Computed values

## Ru2Co intermetallic in P-3m1, #164
HSE12s results
density of states within about 0.4 eV of the Fermi level: 0.573 states/eV per atom
spin polarisation near the Fermi level: -13.17 %
largest spin moment on one atom: 2.508 μB

## TaTi5O12 (tantalum titanium oxide) in C2/m, #12
BEEF-vdW results
density of states within about 0.4 eV of the Fermi level: 0.498 states/eV per atom

## Mg2WRh3 intermetallic in P4/mmm, #123
hybrid DFT (HSE06) results
density of states within about 0.4 eV of the Fermi level: 0.457 states/eV per atom

## Mg2In9Ga intermetallic in P4/mmm, #123, Sn atom occupying an In lattice site (site 1 of 4), 11.1% Sn
DFT (r2SCAN) results
density of states within about 0.4 eV of the Fermi level: 0.468 states/eV per atom

## Ti6AuAs2 (titanium gold arsenide) in P31m, #157
hybrid DFT (HSE06) results
density of states within about 0.4 eV of the Fermi level: 0.511 states/eV per atom

## Ba3MgO (barium magnesium oxide) in Pm-3m, #221, neutral Mg vacancy, 40-atom cell
BLYP results
density of states within about 0.4 eV of the Fermi level: 0.872 states/eV per atom

## Mg3IrCu2 intermetallic in P-3m1, #164, Fe atom occupying a Cu lattice site (site 3 of 3), 1 in 12
DFT (PBEsol) results
remark: doubtful
density of states within about 0.4 eV of the Fermi level: 0.406 states/eV per atom

## rock-salt tantalum(IV) carbide in Fm-3m, #225, S atom occupying a C lattice site, 1 in 27
optPBE-vdW results
density of states within about 0.4 eV of the Fermi level: 0.340 states/eV per atom

## YZrZn intermetallic in Cmcm, #63, Hf atom occupying a Zr lattice site, 1 in 12
r2SCAN+SOC results
density of states within about 0.4 eV of the Fermi level: 0.781 states/eV per atom

## RuBr3 (ruthenium tribromide) in P63/mcm, #193, neutral interstitial Cu atom, 24-atom cell
optB86b-vdW results
density of states within about 0.4 eV of the Fermi level: 0.660 states/eV per atom

## CoNiCu3Al5 in P4mm, neutral Cu vacancy (site 1 of 3), 40-atom cell
DFT (PBEsol) results
density of states within about 0.4 eV of the Fermi level: 0.284 states/eV per atom
spin polarisation near the Fermi level: -2.04 %
net spin moment of the cell: 2.015 μB
largest spin moment on one atom: 0.560 μB

## MnPd3Pt2 intermetallic in C2, #5
OFR2 results
remark: not the ground state
density of states within about 0.4 eV of the Fermi level: 1.065 states/eV per atom
spin polarisation near the Fermi level: 18.20 %
largest spin moment on one atom: 4.028 μB

## Ti4CrCN4 in C2/m, neutral N vacancy (next to 2 Cr and 4 Ti), 30-atom cell
hybrid DFT (HSE06) results
remark: not the ground state
density of states within about 0.4 eV of the Fermi level: 0.255 states/eV per atom
spin polarisation near the Fermi level: -4.84 %
net spin moment of the cell: 6.955 μB
largest spin moment on one atom: 2.461 μB

## Ba3Pt7B2 (barium platinum boride) in C2/m, #12
DFT (r2SCAN) results
density of states within about 0.4 eV of the Fermi level: 0.265 states/eV per atom

## Zr6NbMoC8 in C2/m, neutral C vacancy (site 2 of 4), 48-atom cell
DFT (r2SCAN) results
density of states within about 0.4 eV of the Fermi level: 0.229 states/eV per atom

## Rh2AsBi in P21/c, #14, neutral Bi vacancy, 32-atom cell
hybrid DFT (HSE06) results
density of states within about 0.4 eV of the Fermi level: 0.393 states/eV per atom